Calculated properties

Within r2SCAN, the (110) surface of tetragonal Ru$_{2}$AlSi (space group P4/mmm) (6.2 Å thick) is found to have a mean nearest-neighbor separation of 2.499 Å, a slab thickness between the outermost nuclei of 4.167 Å and a shortest nearest-neighbor distance of 2.462 Å.
Within PBEsol, I$_{Cl}$ in monoclinic MgO$_{8}$Cl$_{2}$ (space group P2$_{1}$/c) (on 1 of 8 sublattice sites) is found to have a theoretical gap between the highest occupied and lowest unoccupied levels of 2.775 eV.
Within PBEsol, orthorhombic Au$_{3}$SnBiSb (space group Cmcm) is found to have an atomic volume of 23.4 Å^3/atom.
A neutral Cu vacancy in Sr2CuF6 (space group Cmce) (36-atom cell, from the pure elements) was studied in SevenNet-0 (machine-learned potential), where its E$_{f}$ equals 3.72 eV.
Within PBEsol, the (001) surface of monoclinic CsAgTeS$_{3}$ (space group P2$_{1}$/c) (12.2 Å thick) is found to have a conduction band minimum below the vacuum level of 4.23 eV.
In the lab, bulk AgZnPS4 (phase not stated) shows a band gap of 2.76 eV. The (100) surface of tetragonal AgZnPS$_{4}$ (space group I$\bar{4}$) (8.5 Å thick) was studied in HSE06, where its theoretical E$_{g}$ equals 3.58 eV.
Within PET-OMat-S (machine-learned potential), a neutral H interstitial in TaPtTe5 (space group Cmcm) (42-atom cell, from the pure elements) (remark: doubtful: it includes the strain energy of another functional's geometry) is found to have an E$_{f}$ of 0.77 eV.
V$_{P}^{0}$ in hexagonal Li$_{2}$Ba$_{2}$PSb (space group P$\bar{6}$m2) (simulation box of 24 atoms) was studied in r2SCAN, where its net spin magnetisation per cell equals 0.925 μ_B and its maximum spin magnetic moment on a single atom equals 0.013 μ_B.
Within PET-OMAD-S (machine-learned potential), tetragonal CuZrP$_{2}$ (space group P4/nmm) is found to have an atomic volume of 14.6 Å^3/atom.
Within BEEF-vdW, the (100) surface of Co3Al2B2 (space group Cmmm) (5.8 Å film) (remark: doubtful: the cells may differ in a second way, such as a distortion that only some of them made, so their differences needn't come from the stated change) is found to have a workfunction of 4.65 eV.
Within mBEEF, Sn$_{Ga}$ (site 1 of 2) in monoclinic In$_{5}$Ga$_{2}$As$_{7}$ (space group Cm) (on 1 of 6 sublattice sites) (remark: doubtful: it includes the strain energy of another functional's geometry) is found to have a substitutional energy of 0.69 eV.
The (110) surface of monoclinic TiTa$_{2}$Nb$_{2}$ (space group C2/m) (13.0 Å thick) was studied in HISS (remark: doubtful: it includes the strain energy of another functional's geometry), where its surface formation energy equals 2.72 J m-2.
orthorhombic ZrCuGa (space group Pnma) was studied in PBEsol, where its near-Fermi-level density of states (DOS, window half-width ≈ 0.4 eV) equals 0.695 states/eV per atom, its arithmetic mean of the Voigt and Reuss shear moduli equals 72.94 GPa, its Hill-averaged Young's modulus equals 185.6 GPa, its ν (Hill average) equals 0.273, its longitudinal sound speed in the polycrystalline material equals 5.479 km s⁻¹ and its polycrystalline shear wave velocity equals 3.063 km s⁻¹.
La3GaB (space group C2/m) was studied in r2SCAN, where its D$_{calc}$ equals 6.201 g cm⁻³, its mean nearest-neighbor separation equals 2.718 Å, its a equals 15.79 Å, its lattice angle β of the conventional cell equals 90.67 ° and its mean B–neighbor distance (6 nearest neighbors) equals 2.806 Å.
Co substituting for Ir in MoIr3 (space group P63/mmc) (1 in 18) was studied in PBEsol, where its near-Fermi-level density of states (DOS, window half-width ≈ 0.4 eV) equals 0.649 states/eV per atom.
V$_{Ni}^{0}$ (site 2 of 2) in tavorite LiNiSO$_{4}$F (simulation box of 32 atoms) was studied in r2SCAN, where its average outward breathing displacement of the defect's nearest neighbours equals 0.118 Å and its maximum host-atom displacement equals 0.255 Å.
Within r2SCAN, Li$_{i}^{0}$ in orthorhombic KAuO$_{2}$ (space group Cmcm) (simulation box of 48 atoms) is found to have a net spin magnetisation per cell of 1 μ_B and a maximum spin magnetic moment on a single atom of 0.110 μ_B.
Within rev-vdW-DF2, Mg substituting for Al in YAlGeO5 (space group Pbam) (1 in 4) is found to have a net spin magnetisation per cell of 1 μ_B and a maximum spin magnetic moment on a single atom of 0.337 μ_B.
As measured, GeTe (rhombohedral, R3m) has a density of 6.19 g/cm³. GeTe (space group P212121) was studied in rev-vdW-DF2, where its a equals 5.031 Å, its b lattice parameter equals 8.608 Å, its lattice constant c equals 11.15 Å, its D$_{calc}$ equals 5.506 g cm⁻³, its mean nearest-neighbor separation equals 2.674 Å and its average spacing between adjacent layers equals 5.577 Å.
A free-standing 2D crystal of rhombohedral Ti$_{2}$PS$_{2}$ (space group R$\bar{3}$m) (layer count 2) was studied in optB88-vdW, where its theoretical E$_{g}$ equals 0.00 eV.
V$_{Zn}^{0}$ (site 5 of 5) in monoclinic Cd$_{5}$Zn$_{5}$S$_{8}$Se$_{2}$ (space group Cm) (40-atom cell, chemical potentials of the pure elements) was studied in r²SCAN+rVV10 (remark: doubtful: it includes the strain energy of another functional's geometry), where its E$_{f}$ equals 4.50 eV.
Within r2SCAN, In substituting for Al in cubic Laves phase LaAl2 (space group Fd-3m) (1 in 16) is found to have an a of 8.170 Å, an avg. dopant–NN distance (6 neighbors) of 2.950 Å and a volume change per atom of 1.421 %.
Within SOGGA, tetragonal Cs$_{2}$NiCl$_{5}$ (space group I4mm) is found to have a C33 of 18.71 GPa, a C44 of 7.66 GPa, a maximum spin magnetic moment on a single atom of 0.638 μ_B, a ν (Hill average) of 0.274, a longitudinal sound speed in the polycrystalline material of 2.414 km s⁻¹ and a polycrystalline shear wave velocity of 1.348 km s⁻¹.
Within PET-OMat-S (machine-learned potential), orthorhombic Zr$_{2}$Ru$_{3}$NiSi$_{3}$ (space group Amm2) is found to have a bulk modulus B$_{0}$ of 191 GPa.
CrTe2I (space group C2/m) was studied in r²SCAN+rVV10, where its maximum spin magnetic moment on a single atom equals 3.328 μ_B.
Within WC, a (100)-cut slab of WPt$_{2}$Ni (t$_{film}$ ≈ 10 Å, surface ∥ parent {110}_tet) is found to have a near-Fermi-level density of states (DOS, window half-width ≈ 0.2 eV) of 0.735 states/eV per atom.
Within HISS, F$_{O}$ in hexagonal Hf$_{3}$O (space group P6$_{3}$22) (on 1 of 6 sublattice sites) is found to have a near-Fermi-level density of states (DOS, window half-width ≈ 0.4 eV) of 0.363 states/eV per atom.
The (100) surface of tetragonal Lu$_{2}$Ni$_{2}$In (space group P4/mbm) (7.2 Å thick) was studied in r2SCAN, where its mean nearest-neighbor separation equals 2.597 Å, its slab thickness between the outermost nuclei equals 5.929 Å and its shortest nearest-neighbor distance equals 2.499 Å.
Within r2SCAN, the (100) surface of orthorhombic SrZnO$_{2}$ (space group Pnma) (8.7 Å thick) is found to have a VBM depth below vacuum of 5.15 eV.
The (010) surface of Y3CoTe (space group P21/m) (9.7 Å film) was studied in PBEsol, where its mean nearest-neighbor separation equals 2.679 Å, its slab thickness between the outermost nuclei equals 8.024 Å and its shortest nearest-neighbor distance equals 2.237 Å.
NiAgF2 (space group R-3m) was studied in HISS, where its maximum spin magnetic moment on a single atom equals 1.799 μ_B.
The (010) surface of monoclinic YNiZn$_{3}$ (space group P2$_{1}$/m) (8.0 Å thick) was studied in r2SCAN, where its surface formation energy equals 1.30 J m-2.